| crystal | space group | functional | remark | result | measured |
|---|---|---|---|---|---|
| ScTiAs | P4/nmm | r2SCAN | - | V/N 17.9 Å^3/atom | - |
| CuZn(110) on top of HfO2(100) (polar orthorhombic hafnia type) | - | r2SCAN+rVV10 | this method failed a lab check: a work of adhesion's change between two substrates | interface separation energy 0.920 J/m2; Wad (capped at 2γ_metal) 0.923 J/m2; angle of contact 115 deg | - |
| Pm-3m Sr3SnO(100) on Pnma IrGe(001) | - | r2SCAN+rVV10 | - | work of separation per unit area 2.05 J/m2; shortest film–substrate distance 1.92 Å; contact potential -1.79 eV | - |
| rhombohedral MoS2(0001) on rhombohedral AgScO2(11-20), coincidence cell 2 | - | r2SCAN+rVV10 with HSE06 band edges | - | VBM of MoS2 relative to AgScO2 0.00570 eV; CBM of MoS2 relative to AgScO2 -2.11 eV | - |
| tetragonal Si3Ge(112) [diamond structure (110)]/orthorhombic GdGaO3(001) junction | - | r2SCAN+rVV10 | - | work of separation per unit area 1.99 J/m2; shortest film–substrate distance 1.77 Å; dipole-induced potential shift at the interface 1.80 eV | - |
| orthorhombic LaRhO3(110)/orthorhombic RuP2(010) junction | - | r2SCAN+rVV10 | - | work of separation per unit area 2.21 J/m2; shortest film–substrate distance 1.54 Å; dipole-induced potential shift at the interface -1.16 eV | - |
| hexagonal MgTe(10-10) on hexagonal WSe2(0001) | - | r2SCAN+rVV10 with HSE06 band edges | - | VBM of MgTe relative to WSe2 -0.804 eV; CBM of MgTe relative to WSe2 0.894 eV | - |
| ZnGaAlO4 | Imma, No. 74 | r2SCAN | - | calculated band gap Eg 3.93 eV | - |
| cubic LaCd(111)/InSe(0001) (P6_3/mmc) junction | - | r2SCAN+rVV10 | this method failed a lab check: work of separation | work of separation per unit area 2.20 J/m2 | - |
| PrPd2Si2 | I4/mmm, No. 139 | r2SCAN | - | B0 134 GPa | - |
| tetragonal BiOCl(001)/orthorhombic InSbS3(001) junction | - | r2SCAN+rVV10 | - | work of separation per unit area 0.216 J/m2; shortest film–substrate distance 3.41 Å; dipole-induced potential shift at the interface -0.0986 eV | - |
| HfSiS/1L-ZrS3 contact | - | r2SCAN+rVV10 | - | unrelaxed work of adhesion 0.370 J/m2; sheet-to-surface distance 2.96 Å; work function Φ of the contact 4.73 eV; vacuum-level shift ΔE_vac upon sheet adsorption 0.0658 eV | - |
| hexagonal YSF(0001)/tetragonal KAgO(110) junction | - | r2SCAN+rVV10 | - | work of separation per unit area 0.968 J/m2; shortest film–substrate distance 2.15 Å; dipole-induced potential shift at the interface 3.25 eV | - |
| CrGe2 | I4/mmm | r2SCAN | - | shear modulus 61 GPa; Young modulus 138 GPa | - |
| Pnma NaMgF3(010) on Pbca HfO2(010) | - | r2SCAN+rVV10 | - | work of separation per unit area 1.97 J/m2; shortest film–substrate distance 1.94 Å; dipole-induced potential shift at the interface -1.44 eV | - |
| orthorhombic Co2Si(001)/rhombohedral Fe2O3(01-12) junction | - | r2SCAN+rVV10 | - | shortest film–substrate distance 1.69 Å | - |
| Ca(001) on top of anti-CdI2-type Nb2C(0001) | - | r2SCAN+rVV10 | - | interface separation energy 2.07 J/m2; Wad (capped at 2γ_metal) 1.10 J/m2; angle of contact 0 deg; separation between the metal and substrate slabs 2.84 Å | - |
| P63/mmc Ru(0001) on R3m MoS2(0001) | - | r2SCAN+rVV10 | - | shortest film–substrate distance 2.37 Å; dipole-induced potential shift at the interface 0.154 eV | - |
| PtSeS/HfSe2 heterobilayer | - | HSE06 with r2SCAN's spin-orbit shift | - | calculated band gap Eg of HfSe2 1.13 eV; calculated band gap Eg of PtSeS 2.11 eV | - |
| rhombohedral Bi2Te3(0001)/hexagonal ZnS(0001)A [4H polytype] junction | - | r2SCAN+rVV10 | - | work of separation per unit area 0.242 J/m2; shortest film–substrate distance 2.51 Å; dipole-induced potential shift at the interface -0.152 eV | - |
| cubic SrF2(111)/rhombohedral Al2O3(01-12) junction, coincidence cell 2 | - | r2SCAN+rVV10 | - | work of separation per unit area 1.35 J/m2; shortest film–substrate distance 1.75 Å; dipole-induced potential shift at the interface -1.58 eV | - |
| Mo(110) on top of scheelite-type CaMoO4(001) | - | r2SCAN+rVV10 with HSE06 band edges | - | n-type Schottky barrier 0.559 eV | - |
| film of CrCu on ZrO2 | - | r2SCAN | a learned potential made the glass | work function of the separated electrode 4.13 eV; unrelaxed W_sep 1.67 J/m2 | - |
| F-43m InAs(110) on F-43m InP(110) | - | r2SCAN+rVV10 with HSE06 band edges | - | VBM of InAs relative to InP 0.455 eV; CBM of InAs relative to InP -0.636 eV | the interface of InP with InAs: conduction band offset = 0.5 eV (InP's edge is the higher) |